First-principles data

Li2MnN2 (P-3m1), uniaxial strain ε = +0.75% along [1-100]; PET-OMat-S (machine-learned potential) (remark: without LO-TO splitting); highest Γ-point phonon frequency: 665 cm-1
Sr2ScNbO6 (P4/mmm); DFT (PBE) (remark: without LO-TO splitting); highest Γ-point phonon frequency: 757 cm-1